Calculated properties

Q: What does r²SCAN give for triclinic IrP2O7 (space group No. 2)?
A: The largest sphere-integrated spin magnetic moment is 0.46 μ_B.

Q: What does r²SCAN+U give for triclinic Mg3FeCr8O16 (space group No. 1)?
A: The largest sphere-integrated spin magnetic moment is 3.31 μ_B.

Task: estimate the r²SCAN result for tetragonal LaFeCoSi2 (space group No. 119).
Answer: largest sphere-integrated spin magnetic moment 1.41 μ_B

Q: What does r²SCAN+rVV10 give for orthorhombic CsRhUSe3 (space group No. 63)?
A: The largest sphere-integrated spin magnetic moment is 1.61 μ_B and the min E(other magnetic orders) − min E(altermagnetic orders) is -14 meV per magnetic atom.

Task: estimate the r²SCAN+U result for SrCa2CoF8 (space group P2/m).
Answer: largest sphere-integrated spin magnetic moment 2.72 μ_B

Task: estimate the r²SCAN result for monoclinic Hf4Fe2In3Sn2 (space group No. 10).
Answer: largest sphere-integrated spin magnetic moment 1.58 μ_B

Task: estimate the r²SCAN result for tetragonal Fe2Rh9Ir (space group No. 123).
Answer: largest sphere-integrated spin magnetic moment 3.39 μ_B

Q: What does r²SCAN+U give for monoclinic Ba3CaMo2O9 (space group No. 5)?
A: The largest sphere-integrated spin magnetic moment is 0.48 μ_B and the min E(other magnetic orders) − min E(altermagnetic orders) is -23 meV per magnetic atom.

Task: estimate the r²SCAN+U result for triclinic PuS2O9 (space group No. 2).
Answer: largest sphere-integrated spin magnetic moment 1.62 μ_B

Task: estimate the r²SCAN result for cubic La20Co8C12Te7 (space group No. 225).
Answer: largest sphere-integrated spin magnetic moment 0.20 μ_B

Task: estimate the r²SCAN result for monoclinic Ti4InSb (space group No. 12).
Answer: largest sphere-integrated spin magnetic moment 0.61 μ_B

Task: estimate the r²SCAN+U+rVV10 result for InVF2 (space group R-3m).
Answer: largest sphere-integrated spin magnetic moment 2.27 μ_B